Simulation summary

ω-Fe / r2SCAN / lattice constant a: 4.211 Å / lattice parameter c: 2.404 Å / mass density: 7.536 g/cc / average nearest-neighbor distance: 2.404 Å; vs lab value: Fe (cubic): density 7.87 g/cm³
CdPtSn2O6 (space group Cmmm), at 3 GPa / r2SCAN / lattice constant a: 7.458 Å / unit cell dimension b: 10.30 Å / lattice parameter c: 3.226 Å / mass density: 8.591 g/cc / average nearest-neighbor distance: 2.056 Å / shortest Sn–neighbor distance in the first coordination shell: 2.063 Å
CuAl2-type Ta2Ni (space group I4/mcm) / HSE06 / average DOS within approximately ±0.2 eV of the Fermi level: 0.671 states/eV per atom
YOs2Al2B (space group P4/mmm) / HSE06 / average DOS within approximately ±0.2 eV of the Fermi level: 0.283 states/eV per atom / Voigt–Reuss–Hill shear modulus: 110.8 GPa / polycrystalline Young's modulus (Hill): 274.2 GPa / elastic modulus C11: 432.2 GPa / elastic modulus C12: 98.91 GPa / elastic modulus C13: 60.50 GPa
Y3C (space group R-3c), in the unit cell of Y3O / vdW-DF-cx / average DOS within approximately ±0.2 eV of the Fermi level: 1.289 states/eV per atom
Zn2GeTe4 (space group I-42m), +1.5% strain applied along the [100] axis / MACE-MPA-0+D3(BJ) (machine-learned potential) (remark: without LO-TO splitting) / highest optical phonon frequency at Γ: 214 cm-1
In5N4P (space group R3m) / PBEsol / E_f: 0.06 eV atom⁻¹
RbYS2 (space group P6_3/mmc), ε_biax = +2.25% in the (10-10) plane / WC (remark: without LO-TO splitting) / highest optical phonon frequency at Γ: 304 cm-1
Ag10PtAu (space group Fmmm) / vdW-DF-cx / atomic volume: 16.9 A^3/atom
GaGe5 (space group P-6m2) / r2SCAN / E_f: 0.50 eV atom⁻¹
LaBiAl2O6 (space group Imm2) / HSE06 / atomic volume: 10.9 A^3/atom
H2SO4 (space group C2/c), under 6 GPa / rVV10 (remark: without LO-TO splitting) / highest optical phonon frequency at Γ: 2910 cm-1
ScZrIr2 (space group Cmmm) / PBEsol / atomic volume: 16.8 A^3/atom
δ-GaSe (space group P63mc), +2% uniaxial strain along [11-20] / PBEsol+D3 / energy relative to the unstrained structure: 2.339 meV atom⁻¹ / uniaxial stress (tension positive): 1.651 GPa
ScAuZnIn (space group F-43m) / r2SCAN (remark: doubtful: two programs disagree under PBEsol) / room-temperature resistivity: 17.6 μΩ-cm
ordered In0.5Ga0.5S0.5Te0.5 (space group Pm), ε_biax = +2% in the (001) plane / LDA / atomic volume: 26.0 A^3/atom
BaGaAlS4 (space group P4/nbm) / PET-MAD-S 1.6 (machine-learned potential) / Voigt–Reuss–Hill shear modulus: 19.62 GPa / polycrystalline Young's modulus (Hill): 49.36 GPa / elastic modulus C11: 57.87 GPa / elastic modulus C12: 18.12 GPa / elastic modulus C13: 15.97 GPa / elastic modulus C33: 96.59 GPa
Bi3O4I (space group P4/mmm) / r2SCAN+D4 / calculated Eg^dir: 2.265 eV
Zr2PdAl3 (space group R-3m), +1.5% strain applied along the [1-100] axis / PBEsol / calculated energy band gap: 0.00 eV
Ca4MgTe5 (space group R-3m) / GAM / CBM effective mass: 0.44 m_e
Ga5Al2P3Sb4 (space group R3m), under 1.5 GPa / HSE06 / atomic volume: 24.6 A^3/atom
NiCu2Ag (space group P2/m) / PET-OMat-S (machine-learned potential) / atomic volume: 13.0 A^3/atom
ordered Zn0.5Cd0.5S0.25Se0.25Te0.5 (space group Fmm2) / LDA / atomic volume: 26.8 A^3/atom
CrFeF6 (space group R-3) / HISS (remark: not the ground state) / calculated energy band gap: 5.28 eV